Calculated properties

## Ir2La3 (R-3, #148)
r²SCAN results
average QTAIM charge of La: 1.24 e
average QTAIM charge of Ir: -1.85 e

## Mn5AuS8 (F-43m)
r²SCAN results
average QTAIM charge of Mn: 1.32 e
average QTAIM charge of Au: 0.27 e
average QTAIM charge of S: -0.86 e

## RbAgH2Br4 (I222)
r2SCAN+rVV10 results
average QTAIM charge of Rb: 0.85 e
average QTAIM charge of Ag: 0.49 e
average QTAIM charge of H: 0.29 e
average QTAIM charge of Br: -0.48 e

## AuCu14Ni (Amm2, #38)
r²SCAN results
average QTAIM charge of Ni: 0.00 e
average QTAIM charge of Cu: 0.04 e
average QTAIM charge of Au: -0.59 e

## GaCo2Sc2 (Immm, #71)
r²SCAN results
average QTAIM charge of Sc: 1.48 e
average QTAIM charge of Co: -1.17 e
average QTAIM charge of Ga: -0.63 e

## ScMgAl2 (Cmcm)
r²SCAN results
average QTAIM charge of Sc: 1.26 e
average QTAIM charge of Mg: 1.47 e
average QTAIM charge of Al: -1.37 e

## RhCdIO6 (P-31c, #163)
r²SCAN results
average QTAIM charge of Cd: 1.46 e
average QTAIM charge of Rh: 1.46 e
average QTAIM charge of I: 3.44 e
average QTAIM charge of O: -1.06 e

## Al4Ag3MgLa2 (P-4m2, #115)
r²SCAN results
average QTAIM charge of La: 1.48 e
average QTAIM charge of Mg: 1.42 e
average QTAIM charge of Ag: -1.91 e
average QTAIM charge of Al: 0.34 e